First-principles data

formula & space group & case & method & remark & result & measured \\
\hline
ZrNbO4 & Pmc21 & - & PBE & - & mass density 5.929 g/cm3; nearest-neighbor distance averaged over all atoms 2.089 Å; a-axis lattice constant 3.330 Å; unit-cell edge length b 5.399 Å; length of lattice vector c 7.732 Å; average Nb-site bond length (7 nearest neighbors) 2.130 Å & - \\
Ru2FeSi & Fm-3m & - & PBEsol & - & lowest ω_opt(Γ) (< 0 if imaginary) 225.6 1/cm & - \\
Sr₂RuTiO₆ & I4/m & - & PBE & - & volume 12.3 A^3/atom & - \\
Sc₂AlBiO₆ & R3 & -1% isotropic strain within the (0001) plane & HSEsol & - & theoretical lowest direct bandgap 3.990 eV & - \\
TiSiC2 & R3m & -1.6% uniaxial strain along [0001] & PBEsol & without LO-TO splitting & highest Γ-point phonon frequency 770 1/cm & - \\
w-boron nitride & - & -2% isotropic strain within the (101̄0) plane & PET-OMAD-S (machine-learned potential) & - & lowest ω_opt(Γ) (< 0 if imaginary) 433.3 1/cm & - \\
Ge₂Si & P3m1 & [112̄0] axis strained uniaxially by +1.5% & PBE & - & theoretical lowest direct bandgap 0.364 eV & - \\
Pt₅NiGe₃Si & Amm2 & - & MACE-MPA-0 (machine-learned potential) & without LO-TO splitting & highest Γ-point phonon frequency 350 1/cm & - \\
Al₃As₂Sb & P3m1 & -3% isotropic strain within the (112̄0) plane & r2SCAN & - & theoretical lowest direct bandgap 1.010 eV & - \\
Rb3LiGe4 & Pnma & - & PET-OMat-S+D3(BJ) (machine-learned potential) & - & lowest ω_opt(Γ) (< 0 if imaginary) -25.81 1/cm & - \\
Ni & Fm-3m & - & PW91 & - & magnetic moment 0.63 μB/atom & saturation moment per atom = 0.604 μB (fcc) \\
Al2PAs & R3m & -1% uniaxial strain along [1-100] & GW (G₀W₀@PBE) & - & theoretical band-gap energy 1.94 eV & - \\
calcite LuBO3 & R-3c & -1% biaxial strain in the (0001) plane & PBEsol & - & CBM effective mass 0.48 m0 & - \\
NaKO & F4̄3m & - & PBEsol & doubtful & harmonic mean of the directional hole effective masses 3.971 m0 & - \\
LaZrGa₂Pb₂ & Amm2 & - & PBEsol & - & average DOS within approximately ±0.2 eV of the Fermi level 0.646 states/eV per atom & - \\
BaGdSi4 & Immm & - & PBEsol & - & magnetic moment 1.15 μB/atom & - \\